Calculated properties

Formula, Space group, System, Method, Remark, Result
Ca35RuN12Te18, P1, -, r²SCAN+rVV10, -, V/N 24.4 Å3/atom
BaSm2S4, Pnma, (001) surface, r²SCAN+rVV10, about 1.5 eV less on a face of like energy; 4f levels left out, semi-local DFT electron affinity (EA) 4.02 eV; semilocal ionisation potential IP = E_vac − EV 6.02 eV